Compound & Symmetry & Case & Method & Remark & Result & observed \\
\hline
hydroxylated (0001) surface of hexagonal La$_{2}$O$_{3}$ with 10.0 OH groups per nm² & - & C atom (in CH3O3S; bonded to 3 H and S) of the adsorbed product of the step OH* + MeSO3H → O3SMe* + H2O, surface coverage 0.83 nm⁻² & r2SCAN on r2SCAN+rVV10 geometries & one of several forms of this termination; the surface is metastable, as it has a lower form; the product may have lower forms; a little less sure, as it converged slowly & Q$_{Bader}$ of C (final state, incl. core-hole charge) -1.20 e; ΔN$_{Bader}$ of the adsorbate (core-hole state minus ground state, overestimates charge transfer) 0.09 & - \\
bare (110) face of tungsten & - & reaction MoO2Cl2 → MoO2Cl2* (between the inhibitors) at a full inhibitor layer of pyridine (bound by pyridine → C5H4N* + ½ H2; 4.7 per nm²), less one molecule per cell,, surface cell area 1.48 nm², p = 10 Pa & transition-state theory on optB88-vdW//r2SCAN+rVV10 & not checked against measurements; from a constrained structure, not a true saddle; the inhibitors move aside, over an unknown barrier; the top may be a constrained point on the way into the layer; with estimated vibrations & log10 of the site-normalized net reaction rate in s⁻¹ at 250 °C, with competing channels neglected 4.2; log10 of the site-normalized net reaction rate in s⁻¹ at 400 °C, with competing channels neglected 4.2; log10 of the site-normalized net reaction rate in s⁻¹ at 550 °C, with competing channels neglected 4.1 & - \\
RhCp(CO)2 adsorbed on Rh(111) precovered with 5.1 H per nm² & - & in-plane cell area 1.57 nm² & optB88-vdW//rev-vdW-DF2 & the same calculation in rev-vdW-DF2 missed its lab check on clean surfaces; it may split as it lands & coverage-induced change in adsorption energy from the clean surface (positive if weaker) 0.05 eV & - \\
organosilicate glass (SiCOH) with CH3/Si = 1 (Si$_{22}$C$_{22}$O$_{33}$H$_{66}$ model) & - & reaction Si-O + NH3 → Si-NH2 + H-O of one molecule with one Si-O bond, site selected for a low-energy activated complex, Si–O distance 1.63 Å, first shell of 3 O and 1 C for the attacked Si and 2 Si for the leaving O, Si–O–Si = 140° & PBE0-D3(BJ) on r2SCAN+rVV10 geometries & the same calculation in r2SCAN+rVV10 missed its lab check on reaction energies; the glass is a bond-switching model & energy change on reaction, starting from the free gas and the gas-free glass (negative when favoured) 0.30 eV & - \\
gamma-TiAl & P4/mmm & r2SCAN structure & r2SCAN + Boltzmann transport with a constant mean free path & this method missed its lab check; the bands' parts of the mean Hall coefficient nearly cancel, so unequal scattering could change even its sign & apparent carrier density 1/(e·abs(⟨R$_{H}$⟩)) at 295 K 54.1 ×10²² cm⁻³; 295 K Hall mobility per nm of MFP 0.127 cm²/(V s) & - \\
monolayer MoS2 & - & etch step ClF3(g) → ClF2 (near the surface, with no covalent bond to it) + F (on 1 S), where the ClF2 is held as an anion (ClF3 breaking its Cl-F bond), surface area of 1.40 nm² per cell & RPBE//r2SCAN+rVV10 & not checked against measurements & forward activation barrier starting from the adsorbed reactant 0.16 eV; transition-state energy relative to the separated reactants 0.23 eV; transition-state energy relative to the final state, E$_{TS}$ − E$_{FS}$ 0.05 eV; overall barrier height, max(E$_{j}$ − E$_{i}$) for state j after state i 0.23 eV & - \\
amorphous In-Ga-Zn-O (In:Ga:Zn = 1:4:1) & - & Ga atom (bonded to 4 O at 1.83 to 1.89 Å) (the highest in coupling of 3 such), no defects, quench #2 & r2SCAN with semicore states & such values missed their lab check; a learned potential made the glass & ⁷¹Ga quadrupolar coupling constant C_Q 27.9 MHz & - \\
monoclinic HfO$_{2}$($\bar{1}$11) hydroxylated to 2.3 bridged and 2.3 terminal OH groups/nm² & - & intact adsorbed butanal, surface coverage 0.76 nm⁻² & r2SCAN on r2SCAN+rVV10 geometries & a bond of the surface opens & vacuum level (VL) shift due to the adsorbate, referenced to the adsorbate-free surface -0.05 eV & - \\
HfO$_{2}$ in the polar orthorhombic Pca2_1 structure doped with Si at 6.25% of cation sites and containing uncompensated O vacancies at 1.56% of O sites & - & zero external stress, one Hf$_{30}$Si$_{2}$O$_{63}$ SQS supercell, one domain, index 1 for the long axis and 3 for the polar axis, pointing along P relative to fluorite & DFT (PBEsol) & not checked against measurements & stiffness coefficient C11 326 GPa; stiffness coefficient C22 376 GPa; stiffness coefficient C33 369 GPa; stiffness coefficient C23 135 GPa; stiffness coefficient C13 102 GPa; stiffness coefficient C12 133 GPa & - \\
amorphous InGaZnO$_{4}$ surface with an OH density of 6.9 nm⁻² & - & reaction O-SiH2(NEt2)* + H2O → O-SiH2(OH)* + HNEt2 (co-reactant's ligand exchange; following O-H* + SiH2(NEt2)2 → O-SiH2(NEt2)* + HNEt2; the grafted Si is bonded to one O of the surface), A = 1.16 nm² per surface cell & transition-state theory on HSE06-D3(BJ)//r2SCAN+rVV10 & r2SCAN+rVV10 missed its lab check on barriers; a lower path may exist; one patch of a glass that a learned potential made & log10 r (r in s⁻¹ per free site), from the gas phase at 1 Torr and 100 °C -1.4; log10 r (r in s⁻¹ per free site), from the gas phase at 1 Torr and 200 °C -0.9; log10 r (r in s⁻¹ per free site), from the gas phase at 1 Torr and 300 °C -0.6; log10 r (r in s⁻¹ per free site), from the gas phase at 1 Torr and 400 °C -0.4; log10 k (s⁻¹) for barrier crossing from the adsorbed state, 100 °C -0.6; log10 k (s⁻¹) for barrier crossing from the adsorbed state, 200 °C 2.0 & - \\
clean TiN(100) & - & reaction [C4H10O3P]* + Ru(dmbd)(CO)3 → [C4H10O3P]Ru(dmbd)(CO)2* + CO (Ru(dmbd)(CO)3 = tricarbonyl(2,3-dimethylbutadiene)ruthenium) at a full inhibitor layer of butylphosphonic acid (bound by BuPO3H2 → PC4H10O3* + ½ H2; 5.6 per nm²), surface cell area 1.78 nm², p = 10 Pa & transition-state theory on optB88-vdW//r2SCAN+rVV10 & not checked against measurements; from a constrained structure, not a true saddle; with estimated vibrations & Arrhenius E$_{a}$ of the reaction from the adsorbed state at 250 °C 7.48 eV; log10 of the rate constant from the adsorbed state in s⁻¹ at 250 °C -61.0; decadic logarithm of the reaction probability per incident molecule at 250 °C -74.7 & - \\
SiH3SiH adsorbed on Si-terminated Mo3Si(110) & - & - & rev-vdW-DF2 & this method missed its lab check; an adsorbate has partly split & reaction energy of formation from gaseous SiH$_{4}$ and gaseous H$_{2}$ -1.75 eV & - \\
single gas-phase pair of neutral Rh and Os atoms & - & lowest-energy spin-unrestricted solution found & scalar-relativistic r2SCAN & - & net unpaired electron count at an internuclear distance of 1.8 Å 5; net unpaired electron count at an internuclear distance of 2 Å 5; net unpaired electron count at an internuclear distance of 2.2 Å 5 & - \\
6-atom Al nanocluster on a single-layer 1T-PtSe$_{2}$ nanosheet & - & - & r2SCAN+rVV10 & this method missed its lab check; reactions weren't searched for, so a lower one may exist & energy difference E(surface bonds broken) − E(lowest intact form) -3.73 eV & - \\
HfO$_{2}$ on SiO$_{2}$/Si(110) & - & O atom (bonded to 2 Si at 1.62 to 1.64 Å with an angle of 140°; 3.3 Å from the defect's centre; 0.6 Å into the amorphous SiO2 from the Si/SiO2 interface at the channel's lower face) at a Si dangling bond (backed by three Si, a centre of the Pb family) (charge +1; 1.2 Å into the Si from the Si/SiO2 interface at the channel's lower face) in a stack & HSE06 ΔSCF & atoms' shifts narrowly missed their lab check; one small model of the interface & O 1s binding energy shift with respect to the average peak position within the amorphous SiO$_{2}$ on top of the channel without the defect -0.37 eV & - \\
second transition state in the aqueous cleavage of the Si-N bond of SiH3-NHSiH3 (a cluster model of hydrogen-rich nitride or polysilazane) by water & - & 3 further explicit waters, in pure water, associative path; at this point: Si-O forms & ωB97M-V/SMD//B3LYP-D4 & - & Si–N(leaving group) Wiberg bond index 0.53; IAO charge on the central Si atom 0.99 e; IAO partial charge of the leaving nitrogen atom -0.93 e; Wiberg index for the partially formed Si-O bond 0.07 & - \\
cubic cobalt disilicide & Fm$\bar{3}$m & fluorite-type structure, under a constant hydrostatic pressure of 8 GPa & r2SCAN meta-GGA & - & unit-cell edge length a 5.247 Å & CoSi2 (CaF2 type (C1), Fm-3m) at ambient pressure: a = 5.367 Å (X-ray diffraction) \\
gaseous Ru(CO)(N2)⁺ & - & cation of: carbonyl(dinitrogen)ruthenium & ωB97M-V//ωB97X-D3(BJ) & - & spin multiplicity of the ground state 4 & - \\
O site occupied by N in a stack of amorphous HfO$_{2}$ between two Ti$_{3}$AlC(001) contacts & - & at interface 1, 1.6 Å away from the last atomic plane of the electrode, bonded to 1×Al and 2×Hf, 7.2×10¹³ cm⁻² & DFT (PBEsol) & one site in one model; not checked against measurements & defect formation energy, E$_{F}$ set by the metal electrode, μ from the total energies of the N$_{2}$ and O$_{2}$ molecules 2.75 eV & - \\
Te adatom on free-standing monolayer GaTe & - & - & r2SCAN+rVV10 & - & favoured charge state q for E$_{F}$ in the middle of the gap 0.00 e & - \\
calcium-doped Hf$_{0.5}$Zr$_{0.5}$O$_{2}$ in the polar Pca2_1 phase, Ca on 3.12% of cation sites with compensating V_O on 1.56% of O sites & - & (001) film, +2% biaxial strain, Zr$_{16}$Hf$_{15}$CaO$_{63}$ SQS cell, single domain, axis 1 = long axis, axis 3 ∥ P (fluorite reference) & DFT (PBEsol) & not checked against measurements & d$_{33}$,f along the film normal -5.71 pm/V & - \\
amorphous SiO$_{2}$ surface with an OH density of 4.1 nm⁻² & - & reaction [CH2O3S]H* + RuO4 → [CH2O3S]ORuO2(OH)* at a full inhibitor layer of methanesulfonic acid (bound by MeSO3H + OH* → CH3SO3* + H2O; 3.4 per nm²), surface cell area 1.45 nm², p = 10 Pa & transition-state theory on r2SCAN+rVV10 & not checked against measurements; an unconfirmed saddle; one patch of a glass that a learned potential made; the slab has a lower form; with estimated vibrations & log10 of the site-normalized net reaction rate in s⁻¹ at 150 °C, with competing channels neglected -10.2; log10 of the site-normalized net reaction rate in s⁻¹ at 250 °C, with competing channels neglected -8.2; log10 of the site-normalized net reaction rate in s⁻¹ at 350 °C, with competing channels neglected -6.9 & - \\
non-crystalline HfSiO$_{4}$ & - & reaction Hf-O + NH3 → Hf-NH2 + H-O of one molecule with one Hf-O bond, typical-bond average, N = 3 & rev-vdW-DF2 on r2SCAN+rVV10 geometries & barely checked against measurements; a learned potential made the glass; probably about 0.2 eV too low, to judge by coupled cluster on molecules; the search is unsure in glasses with a metal; at some sites the attacked bond doesn't fully break & E$_{TS}$ (vs. free gas + empty glass) 1.45 eV & - \\
TaCl$_{3}$ on the Al-terminated (110) surface of Al$_{3}$Ta & - & - & rev-vdW-DF2 & - & ΔZPE of adsorption 0.01 eV; net adsorbate charge (Bader partitioning of the electron density) -1.26 e; work function change upon adsorption at one adsorbate per 1.4 nm² 0.44 eV; highest harmonic wavenumber of the adsorbate 315 cm^-1 & - \\